DFT results

The reaction Si-Si + HCl → Si-Cl + H-Si of one molecule with one Si-Si bond in a-SiC:H (42 at.% H, Si₄₀C₄₄H₆₀) (at one 2.4 Å bond picked as typical, with the attacked Si bonded to 1 H, 1 C and 2 Si, and the leaving Si to 3 C and 1 Si at angles of 89°, 111° and 119° to the bond, with the molecule beside it, before it reacts) was studied in r2SCAN+rVV10 (remark: the glass is a bond-switching model), where its distance between the attacked and leaving Si atoms equals 2.40 Å, its r(Si_attacked–Cl_molecule) equals 4.30 Å, its Cl–H distance (Cl from the molecule, H the transferred atom) equals 1.36 Å and its distance between the leaving Si and the transferred H equals 4.97 Å. The reaction Si-Si + HF → Si-F + H-Si of one molecule with one Si-Si bond in Si₅₂N₅₆H₁₆ model of Si-rich a-SiN:H with 13% hydrogen content (at one 2.33 Å bond picked as typical, with the attacked Si bonded to 3 N and 1 Si, and the leaving Si to 2 N and 2 Si at angles of 102°, 111° and 134° to the bond, with the molecule beside it, before it reacts) was studied in r2SCAN+rVV10 (remark: the glass is a bond-switching model), where its distance between the attacked and leaving Si atoms equals 2.38 Å, its r(Si_attacked–F_molecule) equals 3.46 Å, its F–H distance (F from the molecule, H the transferred atom) equals 0.97 Å and its distance between the leaving Si and the transferred H equals 2.53 Å. Within r2SCAN+rVV10, the reaction Si-Si + HF → Si-F + H-Si of one molecule with one Si-Si bond in amorphous Si₄₀O₇₀ (SiOₓ, x = 1.75) (at one 2.32 Å bond picked as typical, with the attacked Si bonded to 3 O and 1 Si, and the leaving Si to 2 O and 2 Si at angles of 106°, 106° and 117° to the bond, in the product) (remark: the glass is a bond-switching model) is found to have a distance between the attacked and leaving Si atoms of 3.25 Å, a r(Si_attacked–F_molecule) of 1.60 Å, a F–H distance (F from the molecule, H the transferred atom) of 2.29 Å and a distance between the leaving Si and the transferred H of 1.47 Å. Within r2SCAN+rVV10, the reaction Si-Si + NH3 → Si-NH2 + H-Si of one molecule with one Si-Si bond in amorphous Si₄₄O₆₆ (SiOₓ, x = 1.5) (at one 2.42 Å bond picked for a low transition state, with the attacked Si bonded to 2 O and 2 Si, and the leaving Si to 2 O and 2 Si at angles of 101°, 105° and 125° to the bond, in the product) (remark: the glass is a bond-switching model) is found to have a distance between the attacked and leaving Si atoms of 3.66 Å, a r(Si_attacked–N_molecule) of 1.71 Å, a N–H distance (N from the molecule, H the transferred atom) of 2.46 Å and a distance between the leaving Si and the transferred H of 1.48 Å. Within r2SCAN+rVV10, the reaction Si-Si + H2 → Si-H + H-Si of one molecule with one Si-Si bond in hydrogenated amorphous silicon, with 10% H (modelled as H12Si108) (at one 2.43 Å bond picked for a low product, with the attacked Si bonded to 4 Si, and the leaving Si to 4 Si at angles of 62°, 91° and 119° to the bond, with the molecule beside it, before it reacts) (remark: a learned potential made the glass) is found to have a distance between the attacked and leaving Si atoms of 2.38 Å, a Si–H distance (attacked atom to the molecule's attacking atom) of 3.12 Å, a H(attacking)–H(transferred) distance of 0.76 Å and a distance between the leaving Si and the transferred H of 3.80 Å.